Simulation summary

compound, space group, case, method, remark, result
FeB-type titanium monosilicide, -, "Ag_Si center, 1 out of 16", PBEsol, -, density of states within about 0.4 eV of the Fermi level 0.503 states/eV per atom
rhombohedral silver fulminate (AgCNO), -, -, LDA, doubtful: it includes the strain energy of another functional's geometry, energy of formation 0.3 eV per atom
iridium monosilicide(100) surface, "P21/c, #14", t_film = 4.2 Å, optPBE-vdW, -, density of states within about 0.2 eV of the Fermi level 0.286 states/eV per atom
alpha-dipotassium ditelluride, -, "Sr_K center (site 1 of 2), 1 out of 18", PBEsol, doubtful, substitution energy -1.9 eV
AlBInSb3(010) surface, "Imm2, #44", t_film = 4.2 Å, v2-sregTM, -, electron affinity 3.9 eV
PtAl3, Cmcm, "neutral Al vacancy (12-fold site), 32-atom cell", LAK, -, density of states within about 0.4 eV of the Fermi level 0.281 states/eV per atom
S3SeSiSn2, "Cm, #8", -, HSE06, doubtful: the cell and its end members may not have kept one structure, energy of mixing from Sn2SiSe4 and Sn2SiS4 in the Cm structure -2.065 meV/atom
HfNb3O6, "R-3, #148", "Y_Hf center, 1 out of 4", DD-RSH-CAM, -, theoretical widest gap near the Fermi level 1.404 eV; theoretical gap between filled and empty levels 0.714 eV; largest spin moment on one atom 0.155 μB
Rb2TlBr3, Immm, -, PET-OMat-S (machine-learned potential), -, volume 42 Å³ per atom
Al4AsInSb4, "Imm2, #44", -, PBEsol, doubtful, mean electron mass 0.07 electron masses
BeCdSe2, "I-42d, #122", -, HSE06, -, theoretical smallest direct gap 2.813 eV
Ag5Zr(110) surface, "P4/mmm, #123", t_film = 8.3 Å, LDA, doubtful: it includes the strain energy of another functional's geometry, surface energy 1.6 J/m²